| Formula | Space group | System | Theory | Remark | Substitution energy [eV] |
|---|---|---|---|---|---|
| intermetallic Mg5GaSn | P4/mmm, no. 123 | point defect Hg_Ga, 1 in every 8 substituted | HSE | doubtful: it includes the strain energy of another functional's geometry | -0.3 |
| AuCuSn2 | P3m1 | Sb substituting for Sn (site 1 of 8), 1 in 24 | r²SCAN | - | 0.2 |
| intermetallic LaAg3Al | I4mm, no. 107 | point defect Sn_Al, 1 in every 5 substituted | r2SCAN+SOC | - | -0.5 |
| gallium aluminum arsenide (GaAl6As7) | R3, no. 146 | point defect Si_As (site 1 of 3), 1 in every 28 substituted | HSE | doubtful: it includes the strain energy of another functional's geometry | 2.6 |
| vanadium sulfide (V3S4) | P6_3/m, no. 176 | point defect Sn_V, 1 in every 12 substituted | r²SCAN | - | 3.9 |
| In4PAsSb2 | P3m1 | Se substituting for As, 1 in 4 | mBEEF | doubtful: it includes the strain energy of another functional's geometry | 0.1 |
| cobalt zirconium silicide (Co2ZrSi2) | I4/mmm, no. 139 | point defect W_Zr, 1 in every 5 substituted | rev-vdW-DF2 | - | 3.3 |
| NbSi4C5 | I-4m2, no. 119 | point defect B_C (site 2 of 3), 1 in every 25 substituted | vdW-DF2 | doubtful: it includes the strain energy of another functional's geometry | 1.0 |
| PtCoO2 | R-3m | Mo substituting for Co, 1 in 7 | HSE | doubtful: it includes the strain energy of another functional's geometry | 0.8 |
| NbMo3S6Se2 | Pm, no. 6 | point defect As_Se (next to 1 Mo and 2 Nb), 1 in every 4 substituted | rVV10 | - | 1.5 |
| CrMo2CN2 | P-6m2, no. 187 | point defect S_N, 1 in every 8 substituted | r²SCAN | doubtful: the cells may be in different spin or electronic states, so their differences needn't come from the stated change | 0.4 |
| intermetallic Sc3HfPd4 | R-3m, no. 166 | point defect W_Hf, 1 in every 4 substituted | GGA-PBEsol | doubtful | 2.7 |
| double perovskite Ba2LuIrO6 | - | point defect Pb_Ir, 1 in every 4 substituted | vdW-DF-C09 | doubtful: it includes the strain energy of another functional's geometry | 1.6 |
| chi-WCo3 | - | point defect Al_Co, 1 in every 18 substituted | r²SCAN | - | -0.3 |
| Ga5Al3N7P | P3m1, no. 156 | point defect In_Ga (site 3 of 5), 1 in every 15 substituted | SOGGA | - | 1.4 |
| rubidium potassium mercury telluride (RbKHgTe) | F-43m, no. 216 | point defect Sr_K, 1 in every 8 substituted | BLYP+D3 | doubtful | 0.0 |
| Ru2As3P | Pm | Re substituting for Ru (next to 5 As and 1 P), 1 in 8 | rVV10 | doubtful: it includes the strain energy of another functional's geometry | 1.3 |
| ZrIr2In | P4/mmm | Hf substituting for Zr, 1 in 8 | GGA-PBEsol | - | -0.1 |
| Cu3SbSe4 | I-42m | Mg substituting for Sb, 1 in 4 | r²SCAN | - | -1.9 |
| MoSCl3 | P-1, no. 2 | point defect Se_Cl (site 2 of 3), 1 in every 24 substituted | MACE-MPA-0+D3(BJ) (machine-learned potential) | - | 1.2 |
| barium zirconium tin oxide (Ba2ZrSnO6) | Fm-3m, no. 225 | point defect P_O, 1 in every 24 substituted | SevenNet-l3i5 (machine-learned potential) | - | 6.3 |
| strontium cobalt carbide (SrCo2C2) | I4/mmm, no. 139 | point defect Mn_Co, 1 in every 10 substituted | PET-OMat-S (machine-learned potential) | - | -0.4 |
| intermetallic Ba3Mg4Zn4 | I-42m, no. 121 | point defect Sr_Ba, 1 in every 9 substituted | mBEEF | doubtful: it includes the strain energy of another functional's geometry | 0.1 |
| palladium telluride (PdTe) | R-3m, no. 166 | point defect As_Te, 1 in every 14 substituted | PET-MAD-S 1.6 (machine-learned potential) | doubtful: it includes the strain energy of another functional's geometry | 0.5 |